| formula | space group | system | method | remark | result |
|---|---|---|---|---|---|
| Cl2 adsorbed at the fluorinated (-111) face of monoclinic HfO2, 18.3 F per square nanometre | - | coverage 0.76 per nm², intact | r²SCAN+rVV10 | not checked against measurements; the surface is metastable, as it has a lower form | adsorption energy (negative if bound) -0.38 eV |
| a Ge dangling bond (backed by two Si and one Ge) near the interface of SiO2 on relaxed Si0.5Ge0.5(001) | - | 0.9 Å into the Si0.5Ge0.5 from interface 1, total charge 0, reaction: Ge• + HF → Ge-F + H | HISS | one path at one site in one model; the released atom ends up bonded, not free; not checked against measurements | forward barrier 1.53 eV |
| Ru(0001) with 1.0 F per nm² on its terrace | - | etch step *RuF3 + *F → RuF4(g) (the Ru is an adatom, and takes F from the terrace), 1.01 nm² cell | RPBE//r²SCAN+rVV10 | not checked against measurements; a structure isn't fully relaxed; the open-shell product is less sure | desorption energy of the gaseous product 2.42 eV; desorption energy of the gaseous product (from its lowest adsorbed form found) 2.27 eV |
| bare W(110) | - | reaction [C5H4N]* + MoO2Cl2 → Cl* + [C5H4N]MoO2Cl* at a full inhibitor layer of pyridine (bound by pyridine → C5H4N* + ½ H2; 4.7 per nm²), less one molecule per cell,, 1.48 nm² cell | optB88-vdW//r²SCAN+rVV10 | not checked against measurements | reaction energy (from the separated reactants to the adsorbed products) -1.98 eV |
| (0001)-oriented α-Al2O3 with a hydroxylated surface (15.3 bridging OH sites/nm²) | - | band of the O-H stretch of hydrogen-bonded OH bonded to two Al (one mode per cell) at the reacting site after the step O-H* + O-HfCl3* → (O)2HfCl2* + HCl (earlier: HfCl4 binds at O-H and loses Cl as HCl), 1.4 nm² cell | r²SCAN+rVV10 | not checked against measurements; the product may have lower forms | infrared intensity (per cell, field normal to the surface) 0.0 km/mol |
| SiHCl2(a) → SiCl2(a) + H(a) on the Si-terminated (111) face of NiSi2 | - | - | RPBE//rev-vdW-DF2 | - | activation barrier from the adsorbed reactant 0.92 eV |
| Si(001)-(2×1):H at an in-plane strain of +3.0% | - | reaction SiH2(g) + H* → SiH3* (insertion in a surface bond) at a surface Si atom, 2.51 nm² cell | r²SCAN+rVV10 | - | length of the new Si-Si bond in the product 2.34 Å; length of the new Si-H bond in the product 1.49 Å |
| unsupported 2-cation-layer (111) slab cleaved from ferroelectric o-Hf0.5Zr0.5O2 (Pca21) | - | polar axis c, Hf and Zr in alternate planes, with 4 H2O taken up on each face per 45 Å² cell | r²SCAN+rVV10 | not checked against measurements | mean bond length of O bound to 3 cations (at the polarization's negative face) 2.11 Å; mean Bader charge of O bound to 3 cations (at the polarization's negative face) -1.32 e; mean bond length of O bound to 4 cations (at the polarization's negative face) 2.19 Å; mean Bader charge of O bound to 4 cations (at the polarization's negative face) -1.34 e; mean bond length of OH bound to 1 cation (at the polarization's negative face) 2.06 Å; mean Bader charge of OH bound to 1 cation (at the polarization's negative face) -0.66 e |
| a-InGaZnO4 at a low density of 5.53 g/cm³ | - | O atom (bonded to 2 In and 2 Zn; 3.79 Å from the defect) at interstitial H (charge -1; as a hydroxyl; nearest metals Zn at 2.3 Å, In at 2.6 Å, Zn at 2.9 Å, In at 2.9 Å and Ga at 2.9 Å) | HSE06 on r²SCAN geometries | such values missed their lab check; a learned potential made the glass; metals trap two of the electrons, and in HSE06 such forms are almost never as stable as charge +1 | quadrupole coupling C_Q of ¹⁷O 2.01 MHz |
| OH-terminated amorphous SiO2 (4.1 OH nm⁻²) | - | etch step (*O)2Si(OH)2 + H2O(g) + NH3(g) → (*O)Si(OH)3 + *OH + NH3(g) (H2O breaking the Si-O back bond, with NH3 as the proton's relay; once the site has reacted with 1 H2O), at the Si that starts bonded to O at 1.61, O at 1.63, O at 1.63 and O at 1.63 Å, whose 1.63 Å bond breaks, 1.45 nm² cell | r²SCAN+rVV10 | one patch of a glass that a learned potential made; one site of one small amorphous model; the surface is metastable, as it has a lower form | change in the cell's outward dipole (after the step, with any gaseous product gone, from the surface before the step) 0.01 e Å |
| initially bare Cu(111), after adsorbing 4.6 I per nm² | - | 0.66 nm² cell | r²SCAN+rVV10 | from a provisional projection | mean I-Cu ICOHP (added I bonded to 3 Cu, in an hcp hollow) -1.15 eV; mean I-Cu bond order ICOBI (added I bonded to 3 Cu, in an hcp hollow) 0.19 |
| Br atom elimination from CHClBr2 upon gas-phase electron capture to leave the CHClBr⁻ anion | - | - | B2GP-PLYP-D3(BJ)//ωB97X-D3(BJ) | not checked against measurements | thermochemical threshold energy at 0 K 1.01 eV |
| gaseous (CF3)2C=CH2 | - | name: hexafluoroisobutene | ωB97M-V//ωB97X-D3(BJ) | - | C 2p share of the orbital emptied by vertical ionization 86 %; F 2p share of the orbital emptied by vertical ionization 10 %; share of the orbital emptied by vertical ionization that lies outside the free atoms' occupied shells 5 %; root-mean-square radius of the orbital emptied by vertical ionization 1.4 Å |
| HI adsorbed on Si-terminated CoSi2(111) precovered with 7.2 I per nm² | - | 1.12 nm² cell | optB88-vdW//rev-vdW-DF2 | the same calculation in rev-vdW-DF2 missed its lab check on clean surfaces | adsorption energy (negative if bound) -0.46 eV |
| NH2 adsorbed on Mo(110) | - | - | rev-vdW-DF2 | this method missed its lab check | formation energy (against NH3(g) and H2(g)) -1.24 eV |
| reaction of SiF3(SiH3) with H2O2 in water to give SiF3(OSiH3) and H2O | - | undissociated molecules at 1 mol/L in pure water, no explicit solvent | PBE0-D3(BJ)/SMD//B3LYP-D4 | checked against only a few measurements | Gibbs energy of reaction at 25 °C -510.5 kJ/mol |
| 1H-AlCaSi | - | r2SCAN structure | PBEsol + Boltzmann transport with a constant relaxation time | the same calculation in r2SCAN missed its lab check on Hall coefficients for a constant mean free path; the mean Hall coefficient's sign depends on the scattering that is assumed | ordinary weak-field Hall coefficient at 295 K (negative if electron-like) (field along a) 0.402 ×10⁻¹⁰ m³/C; ordinary weak-field Hall coefficient at 295 K (negative if electron-like) (field along c) -0.266 ×10⁻¹⁰ m³/C; ordinary weak-field Hall coefficient at 295 K (negative if electron-like) (averaged over directions) 0.179 ×10⁻¹⁰ m³/C |
| N on O's site in amorphous In-Ga-Zn oxide (In:Ga:Zn = 2:2:1) | - | at an O site originally bonded to Ga at 1.82 Å, Ga at 1.86 Å, Zn at 1.95 Å, Fermi level at the conduction band minimum, against ½N2 and ½O2 | HSE06 (relaxed in HSE06) | a learned potential made the glass; not checked against measurements, and a related check on crystals missed; one site in one model | formation energy (charge +1) 5.42 eV; formation energy (charge 0) 4.45 eV; formation energy (charge -1) 4.28 eV |
| In-Ga-O in the amorphous phase (In:Ga at. ratio 3:1) | - | In atom (bonded to 6 O; 3.21 Å from the defect) at an O vacancy (charge +2; the missing O was bonded to 1 In and 2 Ga; nearest metals Ga at 2.0 Å, Ga at 2.1 Å, In at 2.2 Å, Ga at 3.2 Å and In at 3.2 Å) | HSE06 on r²SCAN geometries | such values missed their lab check, which had only other elements; a learned potential made the glass | quadrupole coupling C_Q of ¹¹⁵In -255 MHz |
| 4H-SiC | No. 186 | defect pair of interstitial C and interstitial C, 4H polytype, charge +2, on the C site with 4 Si at 1.88 to 1.90 Å and the C site with 4 Si at 1.89 Å | r2SCAN | such values missed their lab check | initial-state C 1s binding-energy shift from the perfect crystal (one atom 3.8 Å from the defect's centre) 1.11 eV |
| the reactant complex of the gas-phase insertion Si(CH3)3(N(CH3)2) + SiH2 → CH3N(CH3)Si(CH3)2SiH2CH3 | - | singlet | ωB97X-D3(BJ) | - | entropy at 298 K and 1 bar relative to the separated reactants -179.8 J/(mol K); N-Si distance (additional bond between the two reactants) 2.01 Å; N-Si Mayer bond order (additional bond between the two reactants) 0.61; total Hirshfeld charge on the first reactant's atoms 0.32 e |
| Cu2O(100) surface bearing 5.6 bridging OH groups per nm², representing the native oxide of copper | - | reaction O-H* + Ru(C6H6)(chd) → O-Ru(C6H6)(chd·H)* (Ru(C6H6)(chd) = (benzene)(1,3-cyclohexadiene)ruthenium), 1.43 nm² cell | rev-vdW-DF2//r²SCAN+rVV10 | not checked against measurements | reaction energy (from the separated reactants to the adsorbed products) 0.01 eV |
| gaseous SnF(OH) | - | name: fluoro(hydroxo)tin | ωB97X-D3(BJ) | - | Hirshfeld charge on the Sn atom 0.58 e; Hirshfeld charge on the F atom -0.34 e; Hirshfeld charge on the hydroxo ligand -0.24 e |
| the aqueous cleavage of the B-O bond of B(OH)2-OSi(OH)3 (a cluster model of borosilicate glass) by acid hydrolysis with H3O⁺ | - | no further explicit waters, etchant at 1 mol/L, associative path | ωB97M-V/C-PCM//B3LYP-D4 | this method missed its lab check; with so few waters the separated reactants lie too high, so the etchant seems too reactive | Gibbs energy of the reactant complex relative to the separated reactants (25 °C) -23.0 kJ/mol; Gibbs energy of the first transition state relative to the separated reactants (B-O forms, 25 °C) 50.0 kJ/mol; Gibbs energy of the intermediate relative to the separated reactants (adduct, 25 °C) 37.2 kJ/mol; Gibbs energy of the product complex relative to the separated reactants (25 °C) 5.4 kJ/mol |